Relaxed structures from a DFT study of these cases:
- an O vacancy with added NH near the interface of amorphous Al2O3 on β-Ga2O3(-201)
- an O vacancy near the interface of amorphous Al2O3 on β-Ga2O3(-201)

They can include metastable forms and reference structures, such as a clean host or a free molecule. Learned potentials proposed many of the starting structures, and made any amorphous part.

A periodic cell (Al48Ga60HNO161, charge +6), relaxed in HSE06:
271
Lattice="10.5862 0 0 0.3246 10.5813 0 0 0 25.3893" pbc="T T T"
Al 0.483 9.953 0.035
Ga 5.962 8.705 0.084
Ga 3.692 6.664 0.229
Ga 7.844 0.158 0.447
Ga 9.898 2.258 0.374
Ga 1.723 4.249 0.428
O 5.47 6.945 0.749
O 3.409 4.863 0.818
O 1.023 2.673 1.039
O 7.622 9.059 0.986
O 0.44 5.528 1.051
O 4.773 9.972 1.092
O 9.604 0.476 1.179
O 6.215 4.028 1.173
O 8.41 6.137 1.159
O 6.668 1.445 1.272
O 3.885 1.912 1.269
O 2.618 7.709 1.278
O 10.499 8.498 1.302
O 1.852 10.436 1.315
O 8.8 3.391 1.398
Ga 6.477 5.874 1.99
Ga 4.343 3.752 2.092
Ga 2.084 1.615 2.236
Ga 1.042 7.189 2.248
Ga 8.709 8.019 2.171
Ga 3.213 9.294 2.178
Ga 5.062 0.803 2.451
Ga 7.266 2.903 2.519
Ga 9.373 4.955 2.487
Ga 10.851 10.114 2.635
O 4.934 5.337 3.103
O 7.106 7.379 3.11
O 2.754 3.23 3.154
O 3.31 0.378 3.299
O 5.499 2.538 3.341
O 9.891 6.717 3.252
O 7.657 4.651 3.356
O 2.075 6.035 3.421
O 4.284 8.186 3.406
O 1.485 8.83 3.402
O 9.249 9.454 3.427
O 0.625 1.092 3.47
O 6.463 10.251 3.491
O 8.33 1.766 3.598
O 10.515 3.924 3.55
Ga 3.773 6.506 3.976
Ga 5.978 8.545 4.014
Ga 1.644 4.367 4.071
Ga 7.791 0.104 4.157
Ga 10.008 2.268 4.162
Ga 9.751 6.856 5.13
Ga 3.187 0.494 5.161
Ga 5.368 2.628 5.208
Ga 7.552 4.747 5.215
Ga 1.375 8.928 5.247
O 4.886 0.936 5.705
O 7.068 3.06 5.74
O 9.258 5.183 5.714
O 0.845 7.251 5.727
O 3.062 9.401 5.737
O 4.204 3.823 5.931
O 1.475 4.467 5.929
O 6.388 5.942 5.928
O 3.652 6.587 5.864
O 8.595 8.034 5.927
O 5.851 8.691 5.886
O 7.676 0.239 5.991
O 2.044 1.684 5.953
O 9.859 2.366 6
O 10.78 10.142 5.963
Ga 4.825 5.365 6.932
Ga 7.026 7.477 6.938
Ga 4.076 8.329 6.945
Ga 0.485 1.108 6.974
Ga 8.09 2.001 7.013
Ga 2.654 3.229 6.953
Ga 10.271 4.117 6.985
Ga 1.875 6.207 6.96
Ga 9.212 9.574 6.97
Ga 6.236 10.463 6.967
O 9.294 0.743 8
O 6.522 1.425 7.995
O 0.899 2.866 7.976
O 8.708 3.552 8.001
O 3.074 4.995 7.977
O 0.32 5.639 8
O 5.251 7.103 7.96
O 2.499 7.757 7.954
O 7.435 9.204 7.972
O 4.692 9.871 7.97
O 1.506 0.044 8.225
O 3.679 2.171 8.201
O 5.853 4.302 8.195
O 8.044 6.414 8.199
O 10.237 8.514 8.212
Ga 3.21 0.481 8.746
Ga 5.365 2.623 8.752
Ga 7.541 4.743 8.754
Ga 9.74 6.838 8.753
Ga 1.352 8.937 8.764
Ga 9.172 0.824 9.845
Ga 0.78 2.954 9.814
Ga 2.95 5.092 9.831
Ga 5.13 7.215 9.813
Ga 7.312 9.313 9.819
O 0.255 1.309 10.44
O 2.439 3.434 10.435
O 4.626 5.556 10.416
O 6.811 7.651 10.426
O 8.983 9.746 10.448
O 3.081 0.596 10.617
O 8.023 2.019 10.649
O 5.241 2.725 10.624
O 10.212 4.128 10.627
O 7.443 4.837 10.631
O 9.637 6.94 10.634
O 3.969 8.377 10.625
O 1.21 9.033 10.635
O 6.15 10.504 10.607
O 1.818 6.268 10.696
Ga 1.305 0.214 11.603
Ga 6.427 1.465 11.59
Ga 3.494 2.356 11.641
Ga 8.631 3.574 11.569
Ga 5.634 4.482 11.626
Ga 0.237 5.684 11.572
Ga 7.838 6.569 11.635
Ga 4.598 9.927 11.584
Ga 2.425 7.82 11.654
Ga 10.049 8.675 11.657
O 9.102 5.339 12.642
O 2.822 9.565 12.636
O 4.685 1.127 12.699
O 1.944 1.746 12.654
O 6.831 3.24 12.652
O 4.068 3.92 12.672
O 6.294 5.984 12.693
O 8.5 8.048 12.725
O 10.644 10.251 12.655
O 0.621 7.518 12.805
O 7.431 0.407 12.86
O 5.619 8.868 12.855
O 9.592 2.61 12.979
O 1.152 4.691 12.977
O 3.408 6.816 13.005
Ga 9.133 0.866 13.346
Ga 0.776 2.937 13.327
Ga 7.325 9.283 13.326
Ga 5.138 7.2 13.425
Ga 2.898 5.11 13.462
Al 9.356 5.369 14.336
Al 6.55 3.36 14.364
Al 2.738 9.692 14.372
Al 4.618 1.129 14.477
Al 0.475 7.723 14.572
O 4.372 10.092 14.924
O 6.233 1.736 14.993
O 1.251 0.233 15.13
N 8.212 4.027 15.113
O 8.945 0.838 15.197
O 0.807 2.886 15.227
O 5.437 4.425 15.245
O 10.666 6.093 15.238
O 2.077 8.253 15.164
O 7.243 9.393 15.235
O 3.529 2.266 15.338
O 2.807 5.037 15.294
O 7.895 5.604 15.344
O 5.436 7.306 15.312
O 9.908 8.783 15.507
Al 7.178 0.525 15.933
Al 1.964 1.648 15.924
Al 6.204 5.85 15.965
Al 10.559 10.422 16.082
Al 3.949 3.837 16.173
Al 5.498 8.997 16.156
O 8.373 3.337 16.26
Al 10.107 2.886 16.432
Al 1.487 5.267 16.552
Al 8.388 8.676 16.601
H 9.756 6.703 16.74
O 5.568 0.111 16.939
Al 2.303 8.391 16.936
O 10.599 1.385 17.198
O 10.654 4.323 17.314
O 3.93 9.029 17.258
O 8.546 10.383 17.306
O 1.495 6.877 17.432
O 9.195 7.117 17.435
O 6.799 8.19 17.413
O 2.567 1.03 17.52
O 2.657 4.229 17.491
O 1.013 9.526 17.45
O 6.566 5.41 17.62
O 4.989 3.46 17.715
Al 4.074 0.142 17.869
Al 1.056 0.459 18.316
Al 8.04 6.011 18.316
Al 6.626 3.735 18.59
Al 3.784 4.155 18.81
Al 7.747 0.513 18.93
O 8.432 4.362 18.886
Al 0.59 7.478 18.924
O 6.693 1.932 18.997
Al 10.197 4.251 19.029
Al 6.596 8.327 19.189
O 4.397 0.474 19.614
O 10.702 5.867 19.641
O 4.034 5.662 19.656
O 7.594 6.928 19.713
O 2.119 8.024 19.713
O 4.903 8.385 19.745
O 7.528 9.66 19.804
O 9.144 0.722 19.926
O 0.406 2.965 19.91
O 10.297 8.658 19.919
O 1.141 0.244 19.988
O 3.44 2.94 20.045
Al 5.175 2.095 20.163
O 5.832 3.924 20.247
Al 3.591 7.252 20.205
Al 4.416 9.779 20.804
Al 1.904 3.112 20.864
Al 10.517 1.341 20.965
Al 1.235 9.203 20.963
Al 9.053 9.633 20.965
Al 5.072 5.34 21.195
Al 0.333 5.853 21.41
Al 8.038 6.54 21.4
O 1.688 4.711 21.69
O 9.243 5.246 21.843
O 4.115 6.856 21.844
O 2.935 9.484 21.786
O 5.519 1.645 21.886
O 10.602 10.271 21.948
O 1.52 1.863 21.985
O 6.428 6.256 21.973
O 0.921 7.384 22.024
O 8.693 8.063 21.96
O 5.563 9.394 22.071
O 9.466 2.233 22.247
O 7.836 0.021 22.33
O 4.369 4.314 22.527
Al 6.178 0.142 22.74
Al 5.509 7.677 22.81
Al 5.575 3.092 22.948
Al 8.873 3.753 22.931
Al 2.759 4.796 23.128
Al 9.259 0.68 23.273
O 7.162 3.7 23.476
Al 3.14 9.454 23.588
Al 1.751 1.76 23.714
Al 8.666 8.282 23.728
Al 1.04 7.393 23.769
O 6.943 7.945 23.962
O 3.076 0.576 24.104
O 2.156 3.454 24.122
O 2.306 6.168 24.179
O 9.919 7.038 24.243
O 4.323 8.216 24.181
O 1.562 8.983 24.272
O 0.241 1.056 24.364
O 9.742 4.154 24.418
O 9.431 9.74 24.411
O 5.272 2.407 24.503
O 6.206 10.521 24.482
O 8.269 1.684 24.686
Al 4.488 0.935 25.208
Al 6.856 2.859 25.232
Al 9.617 5.664 25.309

A periodic cell (Al48Ga60HNO161, charge +6), relaxed in HSE06:
271
Lattice="10.5862 0 0 0.3246 10.5813 0 0 0 25.3893" pbc="T T T"
Al 0.462 9.891 0.03
Ga 5.959 8.629 0.133
Ga 3.691 6.598 0.266
Ga 7.831 0.108 0.425
Ga 9.892 2.206 0.356
Ga 1.725 4.187 0.42
O 3.404 4.801 0.805
O 5.453 6.897 0.78
O 1.024 2.607 1.007
O 0.438 5.456 1.044
O 7.638 9.005 0.96
O 9.594 0.433 1.149
O 4.782 9.924 1.083
O 6.202 3.982 1.192
O 8.413 6.077 1.155
O 6.679 1.402 1.264
O 3.889 1.86 1.267
O 8.773 3.344 1.344
O 2.608 7.662 1.265
O 10.492 8.46 1.293
O 1.853 10.39 1.298
Ga 6.455 5.844 2.026
Ga 4.344 3.725 2.105
Ga 2.084 1.567 2.224
Ga 1.043 7.151 2.229
Ga 8.703 7.986 2.178
Ga 3.205 9.239 2.165
Ga 5.063 0.765 2.447
Ga 7.275 2.867 2.515
Ga 9.374 4.914 2.472
Ga 10.852 10.076 2.617
O 4.939 5.277 3.132
O 7.127 7.329 3.128
O 2.757 3.18 3.153
O 9.908 6.68 3.241
O 3.321 0.337 3.297
O 5.515 2.483 3.35
O 7.683 4.595 3.361
O 2.073 6.007 3.424
O 4.287 8.156 3.409
O 1.497 8.798 3.391
O 9.261 9.422 3.427
O 0.633 1.047 3.463
O 10.52 3.89 3.539
O 6.465 10.22 3.499
O 8.339 1.741 3.607
Ga 3.783 6.466 3.941
Ga 1.652 4.335 4.044
Ga 5.991 8.499 3.984
Ga 7.804 0.072 4.134
Ga 10.026 2.231 4.14
Ga 3.207 0.48 5.141
Ga 9.782 6.842 5.105
Ga 5.395 2.609 5.196
Ga 7.589 4.725 5.2
Ga 1.407 8.91 5.222
O 4.894 0.932 5.743
O 9.282 5.183 5.735
O 7.079 3.057 5.78
O 0.857 7.255 5.755
O 3.072 9.409 5.774
O 1.508 4.455 5.927
O 3.676 6.567 5.862
O 8.638 8.015 5.935
O 5.875 8.67 5.882
O 7.702 0.235 5.984
O 2.094 1.666 5.992
O 9.904 2.362 5.994
O 4.252 3.787 5.984
O 6.441 5.907 5.958
O 10.828 10.122 5.976
Ga 0.523 1.095 6.944
Ga 2.682 3.226 6.95
Ga 4.865 5.353 6.905
Ga 1.913 6.203 6.939
Ga 7.077 7.456 6.898
Ga 4.114 8.308 6.908
Ga 9.259 9.551 6.924
Ga 6.276 10.444 6.934
Ga 8.127 1.993 6.991
Ga 10.317 4.116 6.963
O 5.29 7.08 7.945
O 9.348 0.746 7.969
O 6.563 1.408 8.039
O 0.947 2.89 8.009
O 8.762 3.539 8.011
O 3.112 4.997 8
O 0.366 5.63 8.021
O 2.545 7.744 7.966
O 7.477 9.21 7.95
O 4.754 9.839 8
O 8.076 6.438 8.238
O 10.253 8.532 8.249
O 1.53 0.058 8.264
O 3.688 2.19 8.273
O 5.878 4.329 8.266
Ga 3.253 0.467 8.672
Ga 5.395 2.634 8.721
Ga 7.6 4.744 8.712
Ga 9.79 6.835 8.743
Ga 1.388 8.928 8.726
Ga 9.288 0.871 9.782
Ga 0.847 3.039 9.832
Ga 2.984 5.136 9.829
Ga 5.193 7.189 9.761
Ga 7.369 9.365 9.761
O 0.338 1.375 10.449
O 6.822 7.74 10.427
O 2.524 3.485 10.532
O 4.652 5.576 10.502
O 9 9.849 10.46
O 3.201 0.556 10.624
O 8.174 2.113 10.577
O 7.527 4.906 10.625
O 3.985 8.317 10.573
O 1.232 9.073 10.625
O 5.263 2.735 10.667
O 10.314 4.222 10.71
O 1.845 6.307 10.694
O 9.669 6.996 10.656
O 6.216 10.537 10.673
Ga 6.629 1.525 11.422
Ga 3.538 2.234 11.525
Ga 4.643 9.796 11.451
Ga 1.322 0.232 11.598
Ga 8.732 3.665 11.596
Ga 5.818 4.62 11.6
Ga 7.925 6.684 11.584
Ga 2.439 7.834 11.632
Ga 10.075 8.753 11.623
Ga 0.301 5.771 11.689
O 2.015 1.764 12.627
O 6.952 3.248 12.559
O 2.826 9.567 12.604
O 6.406 6.142 12.671
O 8.523 8.182 12.725
O 10.667 10.312 12.659
O 9.101 5.454 12.756
O 0.636 7.544 12.787
O 7.465 0.562 12.885
O 5.61 8.97 12.858
O 4.706 1.574 13.002
O 9.689 2.719 12.975
O 1.386 4.729 12.952
O 3.458 6.885 13.032
O 4.52 4.157 13.191
Ga 9.198 0.988 13.341
Ga 0.89 3.015 13.32
Ga 7.325 9.426 13.298
Ga 5.195 7.269 13.442
Ga 3.02 5.212 13.606
Al 5.737 2.947 13.745
Al 2.596 9.659 14.332
Al 8.935 5.913 14.426
Al 0.416 7.737 14.548
Al 4.386 1.084 14.698
O 4.213 10.027 14.905
O 6.632 4.473 14.989
O 1.211 0.229 15.13
O 6.002 1.785 15.114
O 9.165 1.155 15.191
O 0.86 2.934 15.189
N 7.836 4.337 15.196
O 10.518 6.138 15.196
O 1.977 8.246 15.186
O 7.061 9.545 15.193
O 2.813 5.053 15.436
O 7.913 6.965 15.407
O 5.202 7.367 15.36
O 9.842 8.897 15.366
O 3.362 2.238 15.548
O 8.175 3.358 15.859
Al 10.521 10.451 16.041
Al 6.772 0.533 16.12
Al 1.75 1.595 16.135
Al 9.943 2.721 16.084
Al 5.169 9.05 16.154
Al 8.286 8.612 16.297
Al 3.602 3.77 16.397
Al 6.452 6.627 16.354
Al 1.278 5.223 16.55
H 9.767 6.782 16.868
O 5.247 0.092 16.983
Al 2.095 8.398 16.986
O 10.624 1.445 17.095
O 10.409 4.21 17.146
O 8.38 10.421 17.179
O 3.725 8.995 17.312
O 1.343 6.834 17.394
O 6.655 8.15 17.377
O 6.833 5.415 17.544
O 0.79 9.538 17.456
O 4.922 3.705 17.595
O 9.295 7.173 17.632
O 2.356 0.972 17.686
O 2.416 4.196 17.669
Al 3.796 0.068 18.047
Al 0.612 0.457 18.503
Al 8.256 5.922 18.496
Al 6.624 3.749 18.565
Al 7.875 0.527 18.882
O 6.678 1.905 18.879
Al 10.209 4.038 18.922
Al 3.74 4.2 18.865
O 8.429 4.199 18.923
Al 0.418 7.397 18.901
Al 6.61 8.327 19.226
O 9.493 0.819 19.451
O 4.047 5.699 19.643
O 10.572 5.724 19.573
O 4.381 0.45 19.693
O 2.032 7.907 19.654
O 4.89 8.399 19.733
O 7.643 9.655 19.747
O 0.505 2.861 19.843
O 7.576 6.891 19.765
O 1.25 0.095 20.041
O 3.48 2.909 20.021
O 10.239 8.562 19.97
Al 5.184 2.064 20.177
O 5.799 3.915 20.166
Al 3.547 7.267 20.218
Al 1.942 3.032 20.855
Al 1.214 9.099 20.938
Al 4.387 9.751 20.87
Al 10.577 1.253 20.972
Al 9.027 9.414 21.059
Al 5.044 5.331 21.202
Al 0.302 5.744 21.363
Al 8.007 6.452 21.481
O 1.692 4.641 21.641
O 9.219 5.162 21.834
O 4.107 6.835 21.833
O 2.921 9.342 21.805
O 5.551 1.639 21.884
O 10.534 10.217 21.873
O 1.544 1.795 21.98
O 6.394 6.189 22.009
O 0.88 7.275 22
O 8.642 7.962 22.053
O 5.584 9.353 22.069
O 9.456 2.158 22.169
O 8.148 10.573 22.233
O 4.352 4.263 22.495
Al 6.188 0.114 22.744
Al 8.878 3.656 22.924
Al 5.487 7.639 22.852
Al 5.573 3.071 22.982
Al 2.735 4.736 23.119
Al 9.234 0.63 23.247
O 7.167 3.669 23.473
Al 3.107 9.375 23.622
Al 1.75 1.698 23.721
Al 1.008 7.307 23.754
Al 8.624 8.187 23.838
O 6.899 7.88 23.995
O 3.077 0.507 24.093
O 2.16 3.39 24.103
O 2.284 6.102 24.158
O 4.3 8.162 24.189
O 1.512 8.911 24.243
O 0.228 0.988 24.322
O 9.897 6.954 24.26
O 9.775 4.075 24.382
O 9.406 9.689 24.369
O 5.275 2.368 24.516
O 6.224 10.486 24.472
O 8.259 1.628 24.636
Al 4.494 0.879 25.21
Al 6.868 2.818 25.261
Al 9.608 5.562 25.313

A periodic cell (Al48Ga60HNO161, charge +5, net moment 1 μB), relaxed in HSE06:
271
Lattice="10.5862 0 0 0.3246 10.5813 0 0 0 25.3893" pbc="T T T"
Al 0.479 9.92 0.027
Ga 5.959 8.647 0.105
Ga 3.691 6.599 0.281
Ga 7.834 0.123 0.413
Ga 9.894 2.219 0.355
Ga 1.729 4.195 0.437
O 3.404 4.809 0.83
O 5.455 6.907 0.761
O 7.641 9.018 0.945
O 1.019 2.62 1.022
O 0.45 5.473 1.05
O 9.599 0.445 1.148
O 8.422 6.088 1.148
O 4.79 9.941 1.079
O 6.198 4 1.203
O 6.679 1.412 1.263
O 3.893 1.874 1.271
O 8.746 3.351 1.325
O 2.607 7.672 1.267
O 10.496 8.471 1.292
O 1.856 10.403 1.304
Ga 6.438 5.851 2.024
Ga 4.341 3.725 2.119
Ga 2.08 1.57 2.231
Ga 1.039 7.161 2.238
Ga 8.696 7.994 2.168
Ga 3.208 9.248 2.162
Ga 5.059 0.764 2.448
Ga 7.264 2.869 2.523
Ga 9.356 4.924 2.474
Ga 10.844 10.078 2.616
O 4.931 5.286 3.139
O 7.116 7.333 3.114
O 2.748 3.181 3.162
O 9.895 6.683 3.244
O 3.313 0.338 3.296
O 5.505 2.484 3.354
O 7.673 4.597 3.365
O 2.065 6.007 3.426
O 4.282 8.154 3.403
O 1.484 8.799 3.395
O 9.25 9.424 3.418
O 0.625 1.048 3.465
O 10.507 3.887 3.526
O 6.459 10.216 3.495
O 8.332 1.737 3.602
Ga 1.636 4.336 4.048
Ga 3.771 6.469 3.954
Ga 5.983 8.496 3.988
Ga 7.795 0.069 4.138
Ga 10.015 2.23 4.144
Ga 3.181 0.467 5.145
Ga 9.754 6.836 5.112
Ga 5.372 2.601 5.206
Ga 7.563 4.721 5.208
Ga 1.373 8.904 5.229
O 4.872 0.918 5.728
O 9.262 5.169 5.729
O 7.061 3.046 5.772
O 0.835 7.241 5.75
O 3.046 9.39 5.762
O 1.482 4.443 5.927
O 3.653 6.557 5.869
O 8.602 8.006 5.929
O 5.85 8.653 5.879
O 7.674 0.221 5.982
O 2.063 1.653 5.989
O 9.877 2.352 5.994
O 4.226 3.78 5.985
O 6.41 5.899 5.965
O 10.784 10.114 5.968
Ga 4.837 5.343 6.926
Ga 1.882 6.19 6.947
Ga 7.046 7.447 6.917
Ga 4.083 8.292 6.915
Ga 9.223 9.537 6.94
Ga 6.244 10.429 6.935
Ga 0.486 1.08 6.952
Ga 8.098 1.977 6.994
Ga 2.656 3.209 6.955
Ga 10.29 4.101 6.969
O 9.301 0.73 7.978
O 6.527 1.399 8.015
O 0.915 2.869 8.007
O 8.736 3.521 8.013
O 3.08 4.978 8.001
O 0.338 5.61 8.022
O 5.253 7.069 7.969
O 2.513 7.729 7.968
O 7.438 9.189 7.954
O 4.712 9.827 7.971
O 1.488 0.027 8.234
O 8.057 6.41 8.224
O 10.227 8.498 8.232
O 3.666 2.163 8.26
O 5.854 4.307 8.264
Ga 3.208 0.439 8.664
Ga 5.369 2.611 8.728
Ga 7.575 4.726 8.72
Ga 1.351 8.908 8.738
Ga 9.762 6.812 8.761
Ga 9.183 0.848 9.805
Ga 0.786 3 9.836
Ga 2.936 5.111 9.834
Ga 5.137 7.197 9.803
Ga 7.304 9.329 9.781
O 0.255 1.342 10.439
O 6.802 7.679 10.427
O 8.961 9.787 10.433
O 2.47 3.453 10.515
O 4.602 5.555 10.504
O 3.072 0.527 10.567
O 8.05 2.057 10.614
O 7.504 4.864 10.623
O 3.96 8.341 10.624
O 1.19 9.033 10.623
O 6.135 10.516 10.607
O 5.206 2.763 10.661
O 10.266 4.168 10.741
O 1.802 6.279 10.699
O 9.643 6.943 10.659
Ga 6.466 1.478 11.526
Ga 3.469 2.174 11.483
Ga 5.778 4.537 11.543
Ga 1.258 0.198 11.582
Ga 8.676 3.59 11.613
Ga 7.892 6.619 11.613
Ga 10.036 8.705 11.618
Ga 4.586 9.877 11.55
Ga 0.266 5.732 11.716
Ga 2.417 7.805 11.65
O 1.958 1.736 12.627
O 6.919 3.239 12.577
O 2.776 9.547 12.613
O 10.61 10.271 12.633
O 4.623 1.185 12.698
O 6.346 6.043 12.663
O 8.496 8.125 12.694
O 7.403 0.461 12.834
O 9.105 5.424 12.789
O 0.625 7.509 12.8
O 5.583 8.886 12.846
O 9.629 2.634 12.993
O 1.371 4.668 12.955
O 3.429 6.795 13.024
Ga 9.112 0.906 13.333
Ga 0.818 2.972 13.321
O 4.504 4.013 13.3
Ga 7.289 9.335 13.277
Ga 5.158 7.206 13.438
Ga 3.008 5.126 13.624
Al 6 3.355 14.028
Al 2.595 9.693 14.342
Al 4.42 1.146 14.477
Al 9.004 5.809 14.496
Al 0.453 7.712 14.569
O 4.22 10.105 14.881
O 6.013 1.828 14.953
O 1.101 0.212 15.087
O 8.816 0.9 15.161
O 0.788 2.924 15.199
O 6.67 4.584 15.186
O 10.605 6.099 15.234
O 2.018 8.256 15.187
O 7.067 9.491 15.16
N 7.998 4.333 15.307
O 5.236 7.361 15.337
O 3.344 2.223 15.439
O 7.972 6.924 15.41
O 9.861 8.815 15.391
O 2.844 5.027 15.458
Al 7.021 0.571 15.893
Al 1.728 1.558 16.039
O 8.249 3.332 16.092
Al 5.278 9.106 16.089
Al 10.384 10.422 16.076
Al 10.011 2.926 16.294
Al 6.472 6.492 16.262
Al 8.282 8.547 16.296
Al 3.609 3.699 16.4
Al 1.386 5.298 16.604
O 5.4 0.144 16.915
H 9.817 6.753 16.893
O 10.544 1.44 17.048
Al 2.162 8.465 16.978
O 8.464 10.326 17.176
O 10.531 4.32 17.265
O 6.707 8.096 17.346
O 3.801 9.073 17.264
O 1.437 6.896 17.425
O 0.818 9.56 17.458
O 2.369 1.013 17.61
O 4.952 3.635 17.581
O 6.803 5.428 17.622
O 2.485 4.219 17.694
O 9.36 7.145 17.666
Al 3.898 0.166 17.922
Al 0.625 0.486 18.472
Al 6.683 3.753 18.543
Al 8.234 5.966 18.492
Al 7.898 0.517 18.835
O 6.744 1.928 18.907
Al 3.821 4.206 18.867
Al 0.471 7.45 18.907
Al 10.257 4.149 19.024
O 8.486 4.269 18.966
Al 6.638 8.349 19.173
O 9.509 0.845 19.436
O 4.422 0.488 19.624
O 4.075 5.72 19.643
O 10.683 5.794 19.638
O 2.081 7.975 19.672
O 4.928 8.417 19.713
O 7.663 9.673 19.741
O 7.614 6.943 19.775
O 0.527 2.909 19.877
O 1.273 0.169 20.021
O 3.516 2.93 20.038
O 10.286 8.613 19.976
O 5.818 3.941 20.137
Al 5.236 2.081 20.154
Al 3.588 7.295 20.199
Al 4.422 9.792 20.81
Al 1.982 3.066 20.867
Al 1.259 9.171 20.924
Al 10.595 1.302 20.952
Al 9.055 9.449 21.042
Al 5.077 5.359 21.193
Al 0.359 5.8 21.409
Al 8.043 6.488 21.472
O 1.731 4.67 21.676
O 9.263 5.202 21.847
O 4.141 6.872 21.822
O 2.961 9.416 21.788
O 5.582 1.669 21.876
O 10.566 10.267 21.866
O 1.567 1.832 21.99
O 6.429 6.213 22.001
O 0.934 7.325 22.032
O 8.69 7.993 22.049
O 5.606 9.393 22.036
O 7.851 0.014 22.233
O 9.475 2.194 22.17
O 4.392 4.297 22.504
Al 6.211 0.14 22.728
Al 5.515 7.681 22.823
Al 8.908 3.694 22.923
Al 5.608 3.095 22.979
Al 2.777 4.76 23.139
Al 9.261 0.658 23.235
O 7.198 3.7 23.479
Al 3.144 9.425 23.599
Al 1.77 1.73 23.724
Al 1.053 7.35 23.777
Al 8.657 8.214 23.826
O 6.928 7.911 23.975
O 3.101 0.55 24.098
O 2.185 3.418 24.124
O 2.335 6.138 24.175
O 4.341 8.22 24.169
O 0.248 1.02 24.327
O 9.934 6.985 24.268
O 1.555 8.957 24.251
O 9.798 4.101 24.389
O 9.436 9.713 24.364
O 5.304 2.401 24.518
O 6.242 10.514 24.461
O 8.273 1.643 24.634
Al 4.52 0.912 25.209
Al 6.901 2.85 25.269
Al 9.631 5.592 25.312
